| compound | symmetry | system | method | remark | result |
|---|---|---|---|---|---|
| SrGeO3 | P-1 | C on O's site, site 2i at 0.31 0.63 0.67 | DFT-HSE06 | further charges may be stable | charge-state transition level (4+/2+) referenced to the VBM 1.74 eV; charge-state transition level (4+/2+) under the CBM 3.51 eV; charge-state transition level (2+/0) referenced to the VBM 2.90 eV; charge-state transition level (2+/0) under the CBM 2.34 eV; charge-state transition level (0/1-) referenced to the VBM 3.23 eV; charge-state transition level (0/1-) under the CBM 2.02 eV |
| β-silicon nitride | - | O interstitial | r2SCAN with HSE06 band edges | - | charge-state transition level (1-/2-) referenced to the VBM 2.59 eV; charge-state transition level (1-/2-) under the CBM 3.18 eV |
| 9R-barium metasilicate | - | Ba vacancy, site 6c at 0 0 0.21 | DFT-HSE06 | further charges may be stable | charge-state transition level (1+/2-) referenced to the VBM 0.74 eV; charge-state transition level (1+/2-) under the CBM 4.57 eV |
| ZrO2 | Pca21 | Ba on Zr's site | DFT-HSE06 | - | charge-state transition level (0/2-) referenced to the VBM 1.62 eV; charge-state transition level (0/2-) under the CBM 3.88 eV |
| cubic perovskite barium tin oxide | - | Ba-site Dy | DFT-HSE06 | further charges may be stable; 4f levels left out | charge-state transition level (1+/0) referenced to the VBM 2.51 eV; charge-state transition level (1+/0) under the CBM 0.00 eV |
| cubic gallium(III) arsenide | - | complex of the H interstitial and the As vacancy | DFT-HSE06 | v_As–H_i can rearrange into a lower defect | charge-state transition level (2+/0) referenced to the VBM 0.57 eV; charge-state transition level (2+/0) under the CBM 0.78 eV |
| o-hafnia | Pca21, #29 | complex of Hf-site Ta and Hf-site Al | PBE0 | some electrons of Al_Hf–Ta_Hf(-4) may be the host's own; Al_Hf–Ta_Hf(-4) may not be converged; some electrons of Al_Hf–Ta_Hf(-5) may be the host's own; Al_Hf–Ta_Hf(-5) may not be converged | charge-state transition level (4-/5-) referenced to the VBM 6.06 eV |
| RTP (rubidium titanyl phosphate) | - | Ti-site Ga, site 4a at 0.25 0.76 0.82 | DFT-HSE06 | - | charge-state transition level (1+/0) referenced to the VBM 1.13 eV; charge-state transition level (1+/0) under the CBM 3.66 eV; charge-state transition level (0/1-) referenced to the VBM 1.29 eV; charge-state transition level (0/1-) under the CBM 3.50 eV |
| RbAgSe4 | P212121, #19 | Se-site Br, site 4a at 0.19 0.86 0.1 | DFT-HSE06 | - | charge-state transition level (1+/0) referenced to the VBM 0.62 eV; charge-state transition level (1+/0) under the CBM 1.33 eV; charge-state transition level (0/1-) referenced to the VBM 0.98 eV; charge-state transition level (0/1-) under the CBM 0.97 eV |
| BaWO4 | P21/c | Cl on O's site, site 4e at 0.14 0.75 0.71 | r2SCAN with HSE06 band edges | further charges may be stable | charge-state transition level (1+/0) referenced to the VBM 3.86 eV; charge-state transition level (1+/0) under the CBM 1.28 eV |
| Ba13Sn8Si6As22 | I-42m, #121 | Sn vacancy | DD-RSH-CAM | - | charge-state transition level (2+/1+) referenced to the VBM 0.28 eV; charge-state transition level (2+/1+) under the CBM 0.89 eV; charge-state transition level (1+/0) referenced to the VBM 0.30 eV; charge-state transition level (1+/0) under the CBM 0.87 eV; charge-state transition level (0/2-) referenced to the VBM 0.76 eV; charge-state transition level (0/2-) under the CBM 0.42 eV |
| AgHg2BS4 | Pmn21 | Be on B's site | DFT-HSE06 | - | charge-state transition level (1+/1-) referenced to the VBM 0.44 eV; charge-state transition level (1+/1-) under the CBM 1.20 eV |